## hexagonal NbMoN2 in P63/mmc, No. 194, (11-20) surface, thickness t = 5.8 Å
PBE results
surface energy: 2.33 J/m²

## trigonal SnO2 in P3121, No. 152, (0001) surface, thickness t = 8.3 Å
MACE-MPA-0 (machine-learned potential) results
surface energy: 0.30 J/m²

## rock-salt RbH, (110) surface, thickness t = 8.4 Å
PBE results
remark: doubtful: it includes the strain energy of another functional's geometry
surface energy: 0.25 J/m²

## trigonal PdTeSe in P3m1, No. 156, (11-20) surface, thickness t = 5.9 Å
PBEsol results
surface energy: 0.73 J/m²

## beta-Si3N4, (0001) surface, thickness t = 7.3 Å
SevenNet-0 (machine-learned potential) results
surface energy: 2.65 J/m²
measured: Si3N4 (phase not stated): mean surface energy = 1.8 J/m² (powder, clean, not oxidised)

## orthorhombic PtGe2 in Pnnm, No. 58, (100) surface, thickness t = 11.6 Å
RPBE results
remark: doubtful: it includes the strain energy of another functional's geometry
surface energy: 1.28 J/m²

## trigonal Cu2HfP2 in P-3m1, No. 164, (0001) surface, thickness t = 18.2 Å
RPBE results
remark: doubtful: it includes the strain energy of another functional's geometry
surface energy: 0.62 J/m²

## trigonal Ga2AlP2As in P3m1, No. 156, (11-20) surface, thickness t = 7.8 Å
SevenNet-l3i5 (machine-learned potential) results
surface energy: 0.71 J/m²

## tetragonal ZrCuSi2 in P4/nmm, No. 129, (100) surface, thickness t = 7.4 Å
PBEsol results
surface energy: 2.13 J/m²

## trigonal InGaPAs in P3m1, No. 156, (11-20) surface, thickness t = 6.1 Å
PW91 results
remark: doubtful: it includes the strain energy of another functional's geometry
surface energy: 0.56 J/m²

## rhombohedral GaAlNP in R3m, No. 160, (11-20) surface, thickness t = 3.5 Å
PBE results
surface energy: 0.38 J/m²

## C16 Zr2Fe, (101) surface, thickness t = 4.2 Å
r2SCAN results
surface energy: 1.79 J/m²